Calculated properties

Calculations on an O atom (neighbours Ga at 1.84 Å (which has 4 O), Ga at 1.86 Å (4 O), In at 2.14 Å (5 O); 2.4 Å from the defect) at interstitial H (charge -1; as H on metal; nearest metals Ga at 1.9 Å, In at 1.9 Å, Ga at 3.0 Å, Ga at 3.2 Å and Ga at 3.3 Å) in non-crystalline In–Ga–Zn oxide with [In]:[Ga]:[Zn] = 2:3:1 with r2SCAN (remark: such values missed their lab check; a learned potential made the glass; usually not the lowest form at this charge) yield a ¹⁷O quadrupole coupling constant (C_Q) of 5.54 MHz and an electric field gradient asymmetry parameter of 0.40.
Calculations on an O atom (bonded to 2 In and 1 Ga at 1.86 to 2.10 Å) in non-crystalline In–Ga–Zn oxide with [In]:[Ga]:[Zn] = 2:1:2 (melt-quench model no. 7, without defects) with HSE06 on r2SCAN geometries (remark: such values missed their lab check; a learned potential made the glass) yield a ¹⁷O quadrupole coupling constant (C_Q) of 6.31 MHz.
With LAK on r2SCAN geometries, we obtain for an O atom (bonded to 3 Ga; 2.84 Å from the defect) at an O vacancy (charge 0; the missing O was bonded to 3 Ga; nearest metals Ga at 1.4 Å, Ga at 1.7 Å, Ga at 2.3 Å, Ga at 3.0 Å and Ga at 3.6 Å) in non-crystalline Ga2O3 (remark: such values missed their lab check; a learned potential made the glass) a ¹⁷O quadrupole coupling constant (C_Q) of 4.61 MHz.
With HSE06 on r2SCAN geometries, we obtain for an O atom (bonded to 3 Ga at 1.89 to 1.92 Å) in Ga-Zn-O in the amorphous phase (Ga:Zn at. ratio 2:1) (melt-quench model no. 3, without defects) (remark: such values missed their lab check; a learned potential made the glass) a ¹⁷O quadrupole coupling constant (C_Q) of 6.09 MHz.
With HSE06 on r2SCAN geometries, we obtain for an O atom (bonded to 3 In and 1 Ga; 2.61 Å from the defect) at an O vacancy (charge +2; the missing O was bonded to 3 In and 1 Ga; nearest metals In at 2.1 Å, Ga at 2.2 Å, In at 2.3 Å, In at 2.6 Å and Ga at 3.4 Å) in In-Ga-O in the amorphous phase (In:Ga at. ratio 1:1) (remark: such values missed their lab check; a learned potential made the glass) a ¹⁷O quadrupole coupling constant (C_Q) of 2.48 MHz.
Calculations on an O atom (bonded to 2 In and 2 Zn at 1.94 to 2.45 Å) in amorphous In-Ga-Zn oxide (In:Ga:Zn = 3:1:1) (defect-free, quenched sample 6) with r2SCAN (remark: such values missed their lab check; a learned potential made the glass; the sign means little, as η is near 1) yield a ¹⁷O quadrupole coupling constant (C_Q) of -3.68 MHz and an electric field gradient asymmetry parameter of 0.92.
Calculations on an O atom (bonded to 2 Ga and 2 Zn; 3.03 Å from the defect) at an O vacancy holding one H (charge +1; as H on metal; the missing O was bonded to 1 Ga and 2 Zn; nearest metals Zn at 1.6 Å, Zn at 1.9 Å, Ga at 2.8 Å, Ga at 3.2 Å and Ga at 3.4 Å) in amorphous Ga-Zn oxide (Ga:Zn = 1:1) with r2SCAN (remark: such values missed their lab check; a learned potential made the glass; includes a lasting rearrangement of the glass; the sign means little, as η is near 1) yield a ¹⁷O quadrupole coupling constant (C_Q) of 3.03 MHz and an electric field gradient asymmetry parameter of 0.93.
With r2SCAN, we obtain for an O atom (bonded to 3 In at 2.08 to 2.10 Å) in non-crystalline In–Ga–Zn oxide with [In]:[Ga]:[Zn] = 5:1:3 (melt-quench model no. 6, without defects) (remark: such values missed their lab check; a learned potential made the glass) a ¹⁷O quadrupole coupling constant (C_Q) of 4.16 MHz and an electric field gradient asymmetry parameter of 0.46.
With r2SCAN, we obtain for an O atom (bonded to 1 In, 1 Ga and 1 Zn at 1.86 to 2.05 Å) in non-crystalline In–Ga–Zn oxide with [In]:[Ga]:[Zn] = 1:4:1 (melt-quench model no. 7, without defects) (remark: such values missed their lab check; a learned potential made the glass) a ¹⁷O quadrupole coupling constant (C_Q) of 5.12 MHz and an electric field gradient asymmetry parameter of 0.66.
With r2SCAN, we obtain for an O atom (bonded to 3 In and 1 Zn; to 3 In without the defect; 2.61 Å from the defect) at interstitial H (charge -1; as a hydroxyl; nearest metals Zn at 2.4 Å, Zn at 2.5 Å, In at 2.9 Å, Zn at 3.0 Å and In at 3.1 Å) in In-Zn-O in the amorphous phase (In:Zn at. ratio 1:2) (remark: such values missed their lab check; a learned potential made the glass; it may ionize in a larger cell; metals trap two of the electrons, and in HSE06 such forms are almost never as stable as charge +1; includes a lasting rearrangement of the glass; the sign means little, as η is near 1) a ¹⁷O quadrupole coupling constant (C_Q) of -3.78 MHz and an electric field gradient asymmetry parameter of 0.95.
With HSE06 on r2SCAN geometries, we obtain for an O atom (bonded to 2 In and 1 Ga; 3.17 Å from the defect) at an O vacancy with one H 2.6 Å away (charge -1; as H on metal; the missing O was bonded to 2 In and 1 Ga; the metals nearest to the vacant site are In at 1.4 Å, In at 1.9 Å, Ga at 2.2 Å, In at 3.4 Å and In at 3.4 Å) in In-Ga-O in the amorphous phase (In:Ga at. ratio 2:1) (remark: such values missed their lab check; a learned potential made the glass; metals trap two of the electrons, and in HSE06 such forms are almost never as stable as charge +1) a ¹⁷O quadrupole coupling constant (C_Q) of 4.80 MHz.
With r2SCAN, we obtain for an O atom (bonded to 3 Ga; 2.21 Å from the defect) at an O vacancy with two H 3.9 and 4.1 Å away (charge 0; as two H on metals; the missing O was bonded to 3 Ga; the metals nearest to the vacant site are Ga at 2.1 Å, Ga at 2.1 Å, Ga at 2.8 Å, Ga at 2.9 Å and Ga at 2.9 Å) in In-Ga-O in the amorphous phase (In:Ga at. ratio 1:5) (remark: such values missed their lab check; a learned potential made the glass; includes a lasting rearrangement of the glass) a ¹⁷O quadrupole coupling constant (C_Q) of -3.78 MHz and an electric field gradient asymmetry parameter of 0.76.
With LAK on r2SCAN geometries, we obtain for an O atom (bonded to 3 Ga; 3.82 Å from the defect) at an O vacancy holding one H (charge +1; as H on metal; the missing O was bonded to 2 Ga and 1 Zn; nearest metals Ga at 1.8 Å, Ga at 2.2 Å, Zn at 2.4 Å, Ga at 2.9 Å and Ga at 3.1 Å) in amorphous Ga-Zn oxide (Ga:Zn = 5:1) (remark: such values missed their lab check; a learned potential made the glass) a ¹⁷O quadrupole coupling constant (C_Q) of 4.18 MHz.
Calculations on an O atom (bonded to 4 In; 2.99 Å from the defect) (the higher in coupling of 2 such) at an O vacancy with one H 2.8 Å away (charge -1; as H on metal; the missing O was bonded to 2 In and 1 Zn; the metals nearest to the vacant site are In at 1.8 Å, Zn at 1.9 Å, In at 2.5 Å, Zn at 2.7 Å and In at 3.6 Å) in In-Zn-O in the amorphous phase (In:Zn at. ratio 5:1) with HSE06 on r2SCAN geometries (remark: such values missed their lab check; a learned potential made the glass; it may ionize in a larger cell; metals trap two of the electrons, and in HSE06 such forms are almost never as stable as charge +1) yield a ¹⁷O quadrupole coupling constant (C_Q) of 2.44 MHz.
Calculations on an O atom (bonded to 2 Ga and 1 Zn at 1.83 to 1.88 Å) in Ga-Zn-O in the amorphous phase (Ga:Zn at. ratio 1:2) (melt-quench model no. 5, without defects) with HSE06 on r2SCAN geometries (remark: such values missed their lab check; a learned potential made the glass) yield a ¹⁷O quadrupole coupling constant (C_Q) of 6.02 MHz.
Calculations on an O atom (bonded to 3 In and 1 Ga; 3.56 Å from the defect) at interstitial H (charge +1; as a hydroxyl; nearest metals In at 2.6 Å, In at 2.7 Å, In at 2.7 Å, Ga at 2.8 Å and In at 3.0 Å) in non-crystalline In–Ga–Zn oxide with [In]:[Ga]:[Zn] = 3:2:1 with HSE06 on r2SCAN geometries (remark: such values missed their lab check; a learned potential made the glass) yield a ¹⁷O quadrupole coupling constant (C_Q) of -4.11 MHz.
Calculations on an O atom (bonded to 1 In, 1 Ga and 1 Zn; 3.95 Å from the defect) at interstitial H (charge -1; as a hydroxyl; nearest metals Zn at 2.4 Å, Ga at 2.6 Å, Zn at 2.6 Å, Ga at 2.7 Å and Zn at 2.8 Å) in amorphous In-Ga-Zn oxide (In:Ga:Zn = 1:1:4) with LAK on r2SCAN geometries (remark: such values missed their lab check; a learned potential made the glass; the structure isn't a minimum in HSE06; it may ionize in a larger cell; metals trap two of the electrons, and in HSE06 such forms are almost never as stable as charge +1; includes a lasting rearrangement of the glass) yield a ¹⁷O quadrupole coupling constant (C_Q) of 3.60 MHz.
With r2SCAN, we obtain for an O atom (bonded to 1 In, 1 Ga and 2 Zn; 2.71 Å from the defect) at interstitial H (charge -1; as H on metal; nearest metals Ga at 1.6 Å, Ga at 2.0 Å, Ga at 2.9 Å, In at 3.0 Å and Zn at 3.3 Å) in non-crystalline In–Ga–Zn oxide with [In]:[Ga]:[Zn] = 1:3:6 (remark: such values missed their lab check; a learned potential made the glass; usually not the lowest form at this charge) a ¹⁷O quadrupole coupling constant (C_Q) of 2.78 MHz and an electric field gradient asymmetry parameter of 0.80.
With LAK on r2SCAN geometries, we obtain for an O atom (bonded to 3 In and 1 Zn; 3.28 Å from the defect) at interstitial H (charge -1; as a hydroxyl; nearest metals Zn at 2.5 Å, Zn at 2.7 Å, In at 2.8 Å, In at 2.8 Å and In at 3.0 Å) in amorphous In-Zn oxide (In:Zn = 1:1) (remark: such values missed their lab check; a learned potential made the glass; it may ionize in a larger cell; metals trap two of the electrons, and in HSE06 such forms are almost never as stable as charge +1; the sign means little, as η is near 1) a ¹⁷O quadrupole coupling constant (C_Q) of -2.27 MHz.
With HSE06 on r2SCAN geometries, we obtain for an O atom (bonded to 1 In, 1 Ga and 1 Zn; 3.92 Å from the defect) at interstitial H (charge +1; as a hydroxyl; nearest metals Ga at 2.4 Å, Zn at 2.6 Å, In at 2.7 Å, Ga at 3.2 Å and Zn at 3.3 Å) in reduced-density amorphous InGaZnO4 (ρ = 4.75 g cm⁻³) (remark: such values missed their lab check; a learned potential made the glass; includes a lasting rearrangement of the glass) a ¹⁷O quadrupole coupling constant (C_Q) of 5.67 MHz.
With LAK on r2SCAN geometries, we obtain for an O atom (bonded to 1 In and 2 Ga; 3.29 Å from the defect) at an O vacancy (charge +2; the missing O was bonded to 3 Ga; nearest metals Ga at 2.1 Å, Ga at 2.4 Å, Ga at 2.5 Å, In at 3.2 Å and Ga at 3.3 Å) in In-Ga-O in the amorphous phase (In:Ga at. ratio 1:2) (remark: such values missed their lab check; a learned potential made the glass) a ¹⁷O quadrupole coupling constant (C_Q) of 4.94 MHz.
Calculations on an O atom (bonded to 1 In and 2 Zn; 2.97 Å from the defect) at interstitial H (charge +1; as a hydroxyl; nearest metals Zn at 2.4 Å, In at 2.7 Å, In at 2.7 Å, Zn at 2.9 Å and Zn at 3.0 Å) in amorphous In-Ga-Zn oxide (In:Ga:Zn = 2:1:3) with r2SCAN (remark: such values missed their lab check; a learned potential made the glass) yield a ¹⁷O quadrupole coupling constant (C_Q) of 4.91 MHz and an electric field gradient asymmetry parameter of 0.18.
With HSE06 on r2SCAN geometries, we obtain for an O atom (bonded to 3 In and 1 Zn; 3.19 Å from the defect) at an O vacancy holding two H (charge 0; as two H on metals; the missing O was bonded to 4 Zn; nearest metals Zn at 1.9 Å, Zn at 1.9 Å, Zn at 1.9 Å, Zn at 2.2 Å and Ga at 3.5 Å) in non-crystalline In–Ga–Zn oxide with [In]:[Ga]:[Zn] = 5:1:6 (remark: such values missed their lab check; a learned potential made the glass; the sign means little, as η is near 1) a ¹⁷O quadrupole coupling constant (C_Q) of 1.97 MHz.
With HSE06 on r2SCAN geometries, we obtain for an O atom (bonded to 1 In and 2 Ga; 3.66 Å from the defect) at interstitial H (charge +1; as a hydroxyl; nearest metals Ga at 2.5 Å, Ga at 2.5 Å, Ga at 3.3 Å, Zn at 3.4 Å and Ga at 3.5 Å) in non-crystalline In–Ga–Zn oxide with [In]:[Ga]:[Zn] = 1:3:2 (remark: such values missed their lab check; a learned potential made the glass) a ¹⁷O quadrupole coupling constant (C_Q) of 5.48 MHz.